{"formula": "WN(10-12) [P-6m2] deposited on CuAlO₂(10-10) [P6₃/mmc]", "xc": "r²SCAN+rVV10", "remark": "this method failed a lab check: work of separation", "interfacial work of separation [J m⁻²]": 2.45}
{"formula": "Pnma GeSe(001) on R-3m Sb2Te2Se(0001)", "xc": "r²SCAN+rVV10", "interfacial work of separation [J m⁻²]": 0.25, "shortest distance across the interface [angstrom]": 3.27, "interface dipole potential [eV]": 0.13}
{"formula": "crystalline Zr₃TiC₄/a-ZrO₂", "xc": "r²SCAN", "remark": "a learned potential made the glass; this method failed its lab check", "EWF [eV]": 4.325}
{"formula": "2D heterostructure MoSi₂N₄/PtTe₂", "xc": "HSE06 with r²SCAN's spin-orbit shift", "calculated Eg(PtTe₂) [eV]": 0.646, "calculated Eg(MoSi₂N₄) [eV]": 2.396}
{"formula": "Cu₂ZnSiTe₄(001) [I-42m] deposited on AlGaAs₂(100) [P-4m2] [zincblende (110)]", "xc": "r²SCAN+rVV10", "interfacial work of separation [J m⁻²]": 0.51, "shortest distance across the interface [angstrom]": 2.32, "interface dipole potential [eV]": 0.01}
{"formula": "YPt₃(110) [Pm-3m] deposited on SiGe(110) [F-43m]", "xc": "r²SCAN+rVV10", "shortest distance across the interface [angstrom]": 2.24, "interface dipole potential [eV]": 0.27}
{"formula": "6H SiC(0001)B on P63/mmc MoTe2(0001)", "xc": "r²SCAN+rVV10 with HSE06 band edges", "band offset VBM(SiC) − VBM(MoTe₂) [eV]": -0.08, "band offset CBM(SiC) − CBM(MoTe₂) [eV]": 1.62}
{"formula": "Cu(111)/ScN(001) interface", "xc": "r²SCAN+rVV10", "interlayer distance at the interface [angstrom]": 2.34}
{"formula": "Pbam PbZrO3(001), distorted by relaxation, on P-6m2 WC(10-10)", "xc": "r²SCAN+rVV10", "remark": "this method missed its lab check", "out-of-plane optical permittivity ε∞,⊥ of the film": 5.73}
{"formula": "HfO₂(100) [Pca2₁] deposited on GeS(001) [Pnma]", "xc": "r²SCAN+rVV10", "interfacial work of separation [J m⁻²]": 0.41, "shortest distance across the interface [angstrom]": 2.80, "interface dipole potential [eV]": 0.34}
{"formula": "YAg/AlN(000-1) Schottky junction", "xc": "r²SCAN", "interface energy E_int [J m⁻²]": 1.02}
{"formula": "Nb₃Pt(100) [Pm-3n] deposited on Y₃TaO₇(010) [C222₁]", "xc": "r²SCAN+rVV10", "remark": "this method failed a lab check: work of separation", "interfacial work of separation [J m⁻²]": 2.39}
{"formula": "CdS(110) [F-43m] deposited on ScVO₄(101) [I4₁/amd]", "xc": "r²SCAN+rVV10", "interfacial work of separation [J m⁻²]": 0.52, "shortest distance across the interface [angstrom]": 2.31, "interface dipole potential [eV]": 1.06}
{"formula": "Cs(111) [Im-3m] deposited on Fe₂O₃(0001) [R-3c]", "xc": "r²SCAN+rVV10", "shortest distance across the interface [angstrom]": 2.67, "interface dipole potential [eV]": -1.62}
{"formula": "ZrTe(10-10) [P-6m2] deposited on Ca₄Bi₂O(001) [I4/mmm]", "xc": "r²SCAN+rVV10", "shortest distance across the interface [angstrom]": 3.33, "interface dipole potential [eV]": 0.42}
{"formula": "1L h-BN/Rh(111)", "xc": "r²SCAN+rVV10", "unrelaxed W_sep [J m⁻²]": 0.497, "equilibrium interlayer distance deq [angstrom]": 3.221, "contact work function [eV]": 5.252, "vacuum level change (sheet-covered minus bare surface) [eV]": -0.996}
{"formula": "Sb(0001)/Sr₂TiO₄(001) interface", "xc": "r²SCAN+rVV10", "remark": "this method failed a lab check: a work of adhesion's change between two substrates", "interfacial work of separation [J m⁻²]": 0.34, "work of adhesion Wad (at most 2γ_metal) [J m⁻²]": 0.34, "contact angle [deg]": 82}
{"formula": "MoO₂(100) [P4₂/mnm] deposited on TaON(100) [P2₁/c]", "xc": "r²SCAN+rVV10", "remark": "this method failed a lab check: work of separation", "interfacial work of separation [J m⁻²]": 3.07}
{"formula": "Pt₃Fe/a-ZrO₂", "xc": "r²SCAN", "remark": "a learned potential made the glass", "Φm of the separated electrode [eV]": 5.220, "rigid work of separation [J m⁻²]": 1.686}
{"formula": "NiGe(001)/Ge(001) interface with As substituted for Ge", "case": "1.03×10¹⁴ atoms/cm²", "xc": "HSE06", "remark": "the Fermi level reaches a band edge; an idealized interface; the same calculation in r2SCAN failed its lab check", "electron barrier height [eV]": 0.64, "ΦBp [eV]": 0.10}
{"formula": "2D heterostructure In2Se3-tet/GeSe", "xc": "HSE06 with r²SCAN's spin-orbit shift", "calculated Eg(GeSe) [eV]": 1.819, "calculated Eg(In₂Se₃-tet) [eV]": 1.504}
{"formula": "GdScO₃(110) [Pnma] deposited on BaCu₂O₂(100) [I4₁/amd]", "xc": "r²SCAN+rVV10", "interfacial work of separation [J m⁻²]": 1.50, "shortest distance across the interface [angstrom]": 1.87, "interface dipole potential [eV]": -0.15}
{"formula": "Y₃Si₅(0001)/Si(111) interface with Ga substituted for Si", "case": "0.65×10¹⁴ atoms/cm²", "xc": "r²SCAN", "remark": "a nearly equal site gives another shift; the reference site may not be converged; an idealized interface; this method failed its lab check", "segregation energy from bulk Si [eV]": -0.72, "E_seg (relative to bulk Y₃Si₅) [eV]": 0.03}
{"formula": "Ti4P3 on GaN(0001)", "xc": "r²SCAN", "interface energy E_int [J m⁻²]": 0.44}
{"formula": "Y₃Al₅O₁₂(100) [Ia-3d] deposited on CaSe(100) [Fm-3m]", "xc": "r²SCAN+rVV10", "interfacial work of separation [J m⁻²]": 0.93, "shortest distance across the interface [angstrom]": 2.14, "interface dipole potential [eV]": -0.06}
{"formula": "PtSe₂(0001) [P-3m1] deposited on CuMnAs(100) [P4/nmm]", "xc": "r²SCAN+rVV10", "interfacial work of separation [J m⁻²]": 0.69, "shortest distance across the interface [angstrom]": 2.44, "work function of PtSe₂ minus that of CuMnAs [eV]": 0.68}
{"formula": "HfS2 on In2Se3-oct", "xc": "r²SCAN+rVV10", "adhesion energy [meV Å⁻²]": 13.42, "van der Waals gap [angstrom]": 3.358, "interface dipole energy [eV]": 0.028}
{"formula": "CaTe(100) [Fm-3m] deposited on Ta₂O₅(111) [C2/c]", "xc": "r²SCAN+rVV10", "interfacial work of separation [J m⁻²]": 0.67, "shortest distance across the interface [angstrom]": 2.24, "interface dipole potential [eV]": -0.09}
{"formula": "beryllium occupying the germanium site at the interface of GaAs grown on (110)-oriented germanium", "case": "1.46×10¹⁴ atoms/cm²", "xc": "HSE06", "energy on the substitutional site in the interior of Ge relative to the main interface site [eV]": 0.13, "energy of the substitutional solute in the first atomic layer on the Ge side, relative to the primary interface site [eV]": 0.00}
{"formula": "I4/mcm W5Si3(110) on P3121 Te(10-10)", "xc": "r²SCAN+rVV10", "remark": "this method failed a lab check: work of separation", "interfacial work of separation [J m⁻²]": 2.42}
{"formula": "GaN(110) [F-43m]/Ca₃SiO(001) [Pnma] heterostructure", "xc": "r²SCAN+rVV10 with HSE06 band edges", "band offset VBM(GaN) − VBM(Ca₃SiO) [eV]": -2.31, "band offset CBM(GaN) − CBM(Ca₃SiO) [eV]": 0.14}
{"formula": "HfS₂(0001) [P-3m1]/ZnS(10-10) [P6₃mc] [4H polytype] heterostructure", "xc": "r²SCAN+rVV10 with HSE06 band edges", "band offset VBM(HfS₂) − VBM(ZnS) [eV]": -0.72, "band offset CBM(HfS₂) − CBM(ZnS) [eV]": -2.31}